First-principles data

- SiH4 adsorbed on bare β-Si3N4(10-10), coverage 0.76 per nm², intact: r²SCAN+rVV10 (remark: at best metastable, as a reacted form is lower in r2SCAN+rVV10) surface deformation energy 0.22 eV, energy cost of distorting the adsorbate from its free geometry to its adsorbed geometry 0.15 eV, adsorbate-surface interaction energy relative to the deformed fragments -1.01 eV, nonlocal correlation contribution to the adsorption energy (dispersion) -0.17 eV, zero-point vibrational energy difference upon adsorption 0.07 eV, highest harmonic vibrational frequency of the adsorbate 2309 1/cm